DFT results

| Formula | Space group | Case | Theory | Remark | Result |
|---|---|---|---|---|---|
| InSc4Y3N8 | Pm | at 3 GPa | GGA-PBE | - | distance from Sc to its farthest first-shell neighbor 2.423 Å; volumetric change -1.673 % |
| Al2GaSc3N6 | Amm2 | (100) plane strained biaxially by -1.2% | r²SCAN | - | distance from Sc to its farthest first-shell neighbor 2.238 Å; strain perpendicular to the (100) plane 0.929 % |
| ScTaO4 | Cmc21 | at 5 GPa | r²SCAN | - | distance from Sc to its farthest first-shell neighbor 2.475 Å; volumetric change -4.219 % |
| YScTi2O7 | C2 | -1% uniaxial strain along [100] | GGA-PBEsol | - | distance from Sc to its farthest first-shell neighbor 2.214 Å; mean transverse normal strain 0.475 % |
| FeBiSc2O6 | Cm | (001) plane strained biaxially by +2% | GGA-PBEsol | - | distance from Sc to its farthest first-shell neighbor 2.100 Å; strain perpendicular to the (001) plane -1.230 % |
| Nb2AlScO8 | C222 | (010) plane strained biaxially by +1.2% | r²SCAN | - | distance from Sc to its farthest first-shell neighbor 2.105 Å; strain perpendicular to the (010) plane -1.573 % |
| Sc3AlN4 | Pm | -3% biaxial strain in the (010) plane | GGA-PBE | - | distance from Sc to its farthest first-shell neighbor 2.210 Å; strain perpendicular to the (010) plane 3.759 % |
| ScNbVMo | Pm | +1.5% uniaxial strain along [100] | GGA-PBE | - | distance from Sc to its farthest first-shell neighbor 3.531 Å; mean transverse normal strain -0.538 % |
| ScYSi2O7 | C2 | (001) plane strained biaxially by +0.75% | GGA-PBE | - | distance from Sc to its farthest first-shell neighbor 2.161 Å; strain perpendicular to the (001) plane -0.777 % |
| ScGeSbTe4 | Cmme | (001) plane strained biaxially by +0.8% | GGA-PBE | - | distance from Sc to its farthest first-shell neighbor 2.982 Å; strain perpendicular to the (001) plane -0.622 % |
| AlScYN3 | Imm2 | (001) plane strained biaxially by +1.2% | r²SCAN | - | distance from Sc to its farthest first-shell neighbor 2.365 Å; strain perpendicular to the (001) plane -0.523 % |
| Sc4YN5 | Immm | (001) plane strained biaxially by -0.8% | r²SCAN | - | distance from Sc to its farthest first-shell neighbor 2.330 Å; strain perpendicular to the (001) plane 0.378 % |
| ordered Sc0.5In0.5N | C2/m | (001) plane strained biaxially by +0.5% | GGA-PBEsol | - | distance from Sc to its farthest first-shell neighbor 2.288 Å; strain perpendicular to the (001) plane -0.388 % |
| ScYSb4 | Amm2 | - | GGA-PBE | - | distance from Sc to its farthest first-shell neighbor 3.192 Å |
| ordered ScGe0.5Si0.5 | Amm2 | (001) plane strained biaxially by +0.5% | GGA-PBEsol | - | distance from Sc to its farthest first-shell neighbor 2.984 Å; strain perpendicular to the (001) plane -0.150 % |
| YScAl4N6 | Cm | -0.75% biaxial strain in the (001) plane | r²SCAN | - | distance from Sc to its farthest first-shell neighbor 2.259 Å; strain perpendicular to the (001) plane 1.792 % |
| Al2GaScN4 | Pm | uniaxial [010] strain of +2.25% | GGA-PBEsol | - | distance from Sc to its farthest first-shell neighbor 2.131 Å; mean transverse normal strain -0.670 % |
| NbScS4 | P2/m | (100) plane strained biaxially by +2.25% | PBE+D3(BJ) | - | distance from Sc to its farthest first-shell neighbor 2.591 Å; strain perpendicular to the (100) plane -0.868 % |
| AlInScN3 | Imm2 | uniaxial [100] strain of -0.5% | GGA-PBE | - | distance from Sc to its farthest first-shell neighbor 2.320 Å; mean transverse normal strain 0.112 % |
| Bi2V3Sc3 | Amm2 | at 2 GPa | GGA-PBE | doubtful | distance from Sc to its farthest first-shell neighbor 3.205 Å; volumetric change -2.484 % |
| scandium aluminate (ScAlO3) | C2/m | (001) plane strained biaxially by +1.6% | GGA-PBEsol | - | distance from Sc to its farthest first-shell neighbor 2.197 Å; strain perpendicular to the (001) plane -0.915 % |
| GaAlSc2O6 | Cm | at 12 GPa | GGA-PBEsol | - | distance from Sc to its farthest first-shell neighbor 2.177 Å; volumetric change -6.658 % |